Ag_2 cluster on monolayer MoSe2, without surface reaction by HSE06+D3(BJ)//r2SCAN+rVV10 (remark: the same calculation in r2SCAN+rVV10 missed its lab check) → heaped or upright minus flat-lying energy difference 0.14 eV
Hf(NMe2)4 adsorbed on hydroxylated monoclinic ZrO2(-111), with 2.3 terminal OH, 2.3 bridging OH and 2.3 H2O per nm², non-dissociative adsorption, θ = 0.75 nm⁻² by rev-vdW-DF2//r2SCAN+rVV10 (remark: not checked against measurements; partly dissociated, with a bond stretched by over 18%; at best metastable, as a reacted form is lower in r2SCAN+rVV10; a bond of the surface opens) → E_ad (negative values indicate attraction to the surface) -1.11 eV
HfB2 (hafnium diboride) (P6/mmm, no. 191), interstitial aluminum by PBEsol on r2SCAN geometries (remark: not checked against measurements; may not be converged with the cell's size; it pushes an atom of B off its site) → E_sol(Al) vs. bulk Al 9.34 eV
bare Ti(0001), ordered monolayer of the amine C18H39N (R-NH2 → RNH2*, R = octadecyl), 3.85 molecules per nm², 2 per cell by optB88-vdW on rev-vdW-DF2 geometries (remark: this kind of calculation missed its lab check; r2SCAN+rVV10's magnetism here may be an artefact; such changes were mostly too negative; noisy by about 0.05 eV; without spin, though the layer may be magnetic) → work-function modification Δϕ due to the coating -2.42 eV
H abstraction from one dmpd ligand, Ru(dmpd)2* → Ru(CH3C(CH)CHC(CH2)CH3)(dmpd)* + H*, on NH-covered Ru(0001) (7.5 nm⁻²), 1.59 nm² cell, dmpd: 2,4-dimethylpentadienyl by RPBE//rev-vdW-DF2 (remark: the layer has a lower arrangement that the search missed) → apparent activation barrier, referenced to the gas-phase reactant 3.30 eV
second intermediate in the aqueous cleavage of the Si-N bond of SiF2-NH in the ring SiF2NH(SiH2NH) (a cluster model of silicon nitride) by water (helped by H3PO4), 3 further explicit waters, etchant at 1 mol/L, associative path; at this point: adduct by ωB97M-V/SMD//B3LYP-D4 → Wiberg bond index of the Si–N bond to the leaving group 0.79, intrinsic atomic orbital (IAO) charge on the Si center 1.92 e, intrinsic atomic orbital (IAO) charge of the departing nitrogen -1.19 e, WBI(Si–O, new bond) 0.64
bixbyite indium oxide (Ia-3, no. 206), complex of fluorine incorporated on the oxygen sublattice and carbon incorporated on the oxygen sublattice, charge 0, spin 1/2, about C1 symmetry, nucleus: In with 5 O at 2.18 to 2.21 Å and 1 C at 2.33 Å, 2.33 Å from the atom with the most spin by DD-PBE0 on HSE06 geometries (remark: this charge is never the stable one) → quadrupolar coupling constant C_Q of ¹¹⁵In 157 MHz, spin-up minus spin-down electron count in the atom's Voronoi cell 0.057 electrons
the reaction SiBr* + H* → HBr* + Si* on Si-terminated Mo5Si3(110) by harmonic transition-state theory on RPBE//rev-vdW-DF2 → log10 of the forward reaction rate per site in s⁻¹ at unit coverages and 200 °C -7.6, log10 of the forward reaction rate per site in s⁻¹ at unit coverages and 300 °C -3.9, log10 of the forward reaction rate per site in s⁻¹ at unit coverages and 400 °C -1.3, log10 of the backward rate constant in site⁻¹ s⁻¹ at 300 °C and unit coverages 9.7
amorphous InGaZnO4 (cooled at 270 K/ps), Zn atom (neighbours O at 2.00, 2.01 and 2.02 Å; H at 1.68 Å; nearest metal Zn at 3.05 Å; 1.68 Å from the defect) at two interstitial H from a split H2 (charge 0; as one H on metal and a hydroxyl; the metals nearest to either H are Zn at 1.7 Å, In at 2.1 Å, Zn at 2.5 Å, Zn at 2.5 Å and In at 2.7 Å) by LAK on r2SCAN geometries (remark: such values missed their lab check; a learned potential made the glass) → QCC C_Q for Zn-67 -6.8 MHz, electric field gradient asymmetry parameter 0.16
(10-14)-oriented NiCl2 surface, ligand transfer Cl* + CH3COOH → CH3COO* + HCl, which hands CH3COO to a top Ni atom (originally bonded to 5 Cl), cell area 1.44 nm² by rev-vdW-DF2//r2SCAN+rVV10 (remark: r2SCAN+rVV10 missed its lab check on barriers) → energy barrier from the adsorbed state 1.19 eV, E_TS relative to the separated reactants 0.31 eV, barrier for the reverse step, starting from the adsorbed products 0.01 eV, maximum energy climb along the path through desorption, from any state to a later one 1.24 eV
sapphire (alumina), interstitial ruthenium, charge -1, spin 1/2, about C1 symmetry, nucleus: Al with 6 O at 1.86 to 2.05 Å, 2.88 Å from the atom with the most spin by DD-PBE0 on HSE06 geometries (remark: this charge is never the stable one) → e²qQ/h of ²⁷Al -7.13 MHz, spin-up minus spin-down electron count in the atom's Voronoi cell 0.015 electrons
gas-phase ligand exchange via proton transfer TaBr5 + (CH3)2NNH2 → Ta(CH3N(CH3)NH)Br4 + HBr by PBE0-D3(BJ)//ωB97X-D3(BJ) (remark: the same calculation in ωB97M-V missed its lab check on transition metals' reaction enthalpies) → ΔH_r(T = 298 K) -29.2 kJ mol⁻¹